Simulation summary

Compound  Space group  Functional  Remark  Enthalpy of formation [eV atom⁻¹]  experimental value
Ag2ZrWS6  R3  MACE-MPA-0 (machine-learned potential)  -  -0.49  -
BiAlS3  R3c  PET-OMAD-S (machine-learned potential)  -  -0.69  -
FeMn2Ni  P4/mmm  DFT-r2SCAN  -  0.45  -
CaCo2O4  Cmcm  MS2  doubtful: it includes the strain energy of another functional's geometry  -1.97  -
SrSc2B2O7  R32  DFT-PBE  -  -2.97  -
L12 CuAu3  -  DFT-PBEsol  -  -0.03  CuAu3 (phase not stated): formation enthalpy -16.1 kJ/mol (298 K)
SnO  F-43m  DFT (LDA)  -  -0.84  SnO (romarchite, P4/nmm): formation enthalpy -285.8 kJ/mol, or -1.481 eV/atom
Hf5SiN8  F-43m  revPBE  -  -1.28  -